Simulation summary

Calculations on a (001) thin film of C₃Ta₂V (about 14 Å thick ({110} on the underlying cubic axes), with Mo for the outermost Ta) with PBE yield a work function of 4.32 eV.
Calculations on V substituting for Ta in TaIrO4 (Pmn21) (1 in 4) with PBEsol (remark: doubtful) yield a density of electronic states g(E) within roughly 0.4 eV on either side of the Fermi level of 0.362 states/eV per atom, a total spin moment m_s of the cell of 1.62 μ_B and a largest local spin magnetic moment μ_spin of 1.228 μ_B.
With PBEsol, we obtain for the hexagonal CuIr (112̄0) surface (P6̄m2, #187) (8.0 Å film) a density of electronic states g(E) within roughly 0.2 eV on either side of the Fermi level of 1.118 states/eV per atom.
With PBEsol, we obtain for the CuPt-ordered GaInSb₂ (112̄0) surface (4.5 Å film) a theoretical minimum vertical band gap of 1.278 eV. When bulk Ga0.5In0.5Sb (alloy, F-43m) is measured, the band gap is 0.43 eV.
With PBE, we obtain for a substitutional tungsten impurity at the zirconium site (W_Zr) in trigonal HfN₃TiZr (P3m1, #156) (1 in 4) (remark: doubtful: it includes the strain energy of another functional's geometry) an energy of substitution of 3.70 eV.
With PBEsol, we obtain for the rhombohedral O₃Sc₂ (0001) surface (R3̄c, #167) (4.7 Å film) a CBM depth below vacuum of 1.45 eV.
Calculations on an atomically thin sheet of 3R-MoSe₂ (R3m, #160) (1 layer) with optB88-vdW yield a hole effective mass (harmonic mean over directions) of 0.670 m_e.
Calculations on a substitutional phosphorus impurity at the tellurium site (P_Te) (site 2 of 5) in monoclinic Mo₄Se₃Te₅ (Pm, #6) (10% P) with r²SCAN+rVV10 yield a density of electronic states g(E) within roughly 0.4 eV on either side of the Fermi level of 0.313 states/eV per atom.
With PBEsol, we obtain for trigonal Ge₆SiSn₅ (P3m1, #156) a shear modulus (VRH average) of 30.72 GPa, a modulus of elasticity (Hill average) of 77.65 GPa, an elastic tensor component C11 of 99.39 GPa, an elastic tensor component C12 of 36.57 GPa and an elastic tensor component C13 of 28.10 GPa.
With PBE, we obtain for the monoclinic HfO₂ (001) surface (P2₁/c, #14) (5.3 Å film) a theoretical E_g of 4.29 eV. Experimentally, bulk HfO2 (monoclinic, P21/c) has a band gap of 5.8 eV.
With PBE, we obtain for the tetragonal N₂TiZr (110) surface (P4/mmm, #123) (6.7 Å film) a specific surface energy of 1.25 J/m^2.
Calculations on tetragonal Ge₂MoSi₂Ta (I4₁md, #109) with MACE-MPA-0 (machine-learned potential) yield an average volume per atom of 14.8 Å³/atom.